Calculated properties

formula  space group  system  theory  remark  result
Dy2O3 (dysprosium oxide)  Ia-3  C_{i}  r²SCAN  this charge state isn't settled  Bader charge of the C atom (defect charge +4) 2.30 e; Bader charge of the C atom (defect charge +2) 1.09 e; Bader charge of the C atom (defect charge +1) 0.39 e; Bader charge of the C atom (defect charge 0) -0.15 e; Bader charge of the C atom (defect charge -1) -0.62 e; Bader charge of the C atom (defect charge -2) -1.13 e
Ge4Se3S  P-1  interstitial C, an ordered alloy  r2SCAN+rVV10  -  Bader charge of the C atom (defect charge +2) -0.93 e; Bader charge of the C atom (defect charge +1) -0.96 e; Bader charge of the C atom (defect charge 0) -1.04 e; Bader charge of the C atom (defect charge -1) -1.09 e; Bader charge of the C atom (defect charge -2) -1.14 e